DFT results

[r²SCAN] PmIrSi2 in Cmcm, (001) surface: surface formation energy = 1.39 J m-2